First-principles data

At the r²SCAN+SOC level, a neutral Hf vacancy in Hf4N5 (space group I4/m) (36-atom cell) shows a density of electronic states g(E) within roughly 0.4 eV on either side of the Fermi level of 0.001 states/eV per atom. According to mBEEF, S(Se)[0] in HfZr2S4Se2 (space group P-3m1) (36-atom cell, chemical potentials of the pure elements) (remark: doubtful: it includes the strain energy of another functional's geometry) has a formation energy of -0.5 eV. At the r²SCAN+SOC level, Au substituting for Pd in CaPt3PdB (space group P6/mmm) (1 in 6) shows a substitutional energy of -0.2 eV. According to DFT-PBEsol, BaLaNiBiO6 (space group Cm) has a calculated energy of the lowest unoccupied state relative to the highest occupied state of 0.023 eV. At the DFT (LDA) level, Ge(Ti)[0] in Ti4Ir7Ge6 (space group Im-3m) (34-atom cell, chemical potentials of the pure elements) (remark: doubtful: it includes the strain energy of another functional's geometry) shows a formation energy of 2.7 eV. At the hybrid DFT (HSE06) level, the (110) surface of WSnS3Te (space group Imm2) (10.5 Å film) shows a calculated band gap E_g of 0.0 eV. According to hybrid DFT (HSE06), Bi(Ni) in H2NiC2N4 (space group Pnnm) (1/4 substitution) (remark: doubtful) has a calculated max. energy gap near E_F of 1.085 eV. At the hybrid DFT (HSE06) level, Ga(Al) (site 4 of 4) in CaMg3Al8 (space group P3m1) (1/24 substitution) (remark: doubtful: it includes the strain energy of another functional's geometry) shows a substitutional energy of -0.2 eV. According to PET-OMat-S (machine-learned potential), P(As)[0] (site 2 of 3) in Ga8P3As5 (space group P2) (32-atom cell, chemical potentials of the pure elements) has a formation energy of -0.2 eV. According to HSE06+D3(BJ), V(S)[0] in Ga4Se3S (space group Pmn21) (32-site supercell) has a calculated max. energy gap near E_F of 0.827 eV and a calculated energy of the lowest unoccupied state relative to the highest occupied state of 0.827 eV. At the hybrid DFT (HSE06) level, V(In)[0] (site 4 of 4) in In9Sn2Bi (space group P4/mmm) (24-atom cell, chemical potentials of the pure elements) (remark: doubtful: it includes the strain energy of another functional's geometry) shows a formation energy of 0.2 eV. At the HSEsol level, Ni substituting for Al in Y3ZnAl2 (space group P4/mmm) (1 in 8) shows a density of electronic states g(E) within roughly 0.4 eV on either side of the Fermi level of 0.473 states/eV per atom. At the DFT (r2SCAN) level, Zn(In) in Sc3Pd2In3 (space group P-62m) (1/9 substitution) shows an a-axis length of 7.405 angstrom, a c of 3.380 angstrom, a mean distance between the dopant and its 12 nearest neighbours of 3.085 angstrom and an atomic volume change ΔΩ/Ω_0 of -1.131 %. At the hybrid DFT (HSE06) level, Hg substituting for Al (site 6 of 6) in CoCu3Al6 (space group P3m1) (1 in 18) shows a density of electronic states g(E) within roughly 0.4 eV on either side of the Fermi level of 0.162 states/eV per atom. At the MS-PBEl level, the (100) surface of YSc2N3 (space group P4/nmm) (6.5 Å film) shows a calculated minimum direct band gap of 1.297 eV. At the hybrid DFT (HSE06) level, the (100) surface of MoPtNi2 (space group I4/mmm) (3.7 Å slab) shows a calculated band gap E_g of 0.0 eV. According to PET-OMat-S (machine-learned potential), Ca4AgPd3Zn2 (space group C2) has a shear modulus (VRH average) of 22.01 GPa, a VRH Young's modulus of 58.08 GPa, a highest Γ-point phonon frequency of the simulation cell of 196.4 cm⁻¹, a mixing enthalpy with respect to Immm Ca2Pd2Zn and Immm Ca2Ag2Zn of 2.807 meV/atom, a Voigt-Reuss-Hill Poisson ratio ν_VRH of 0.320 and a longitudinal acoustic velocity (polycrystalline average) of 3.953 km/s. According to r²SCAN+D3(BJ), Bi(S) (site 4 of 4) in Ta2WVS8 (space group P-6m2) (1/24 substitution) has a density of electronic states g(E) within roughly 0.4 eV on either side of the Fermi level of 0.449 states/eV per atom and a largest single-site spin moment (m_max) of 1.011 μ_B. According to HSE06+D3(BJ), Se(P)[0] in AlPSe3 (space group C2/m) (30-site supercell) (remark: doubtful) has a calculated max. energy gap near E_F of 0.757 eV. According to HISS+SOC, the (010) surface of Mg2CdHgSe4 (space group Cm) (10.7 Å film) has a calculated minimum direct band gap of 2.724 eV. At the TM level, Mg4Pd5Au4 (space group C2/m) shows a density of electronic states g(E) within roughly 0.4 eV on either side of the Fermi level of 0.358 states/eV per atom. At the DFT-PBEsol level, the (110) surface of TiAgAl2 (space group P4mm) (4.2 Å slab) shows a vacuum work function of 4.1 eV. At the DFT (r2SCAN) level, the (101) surface of Ca2MgCu4 (space group I4/mcm) (6.0 Å film) shows an avg. NN distance r_NN of 2.543 angstrom, a film thickness (nucleus to nucleus) of 5.263 angstrom and a minimum atomic pair distance r_min of 2.314 angstrom. At the hybrid DFT (HSE06) level, a neutral Ba vacancy (next to 8 Ba, 3 Ge and 4 Sn) in Ba2SnGe (space group P21/m) (32-atom cell) shows a density of electronic states g(E) within roughly 0.4 eV on either side of the Fermi level of 0.237 states/eV per atom.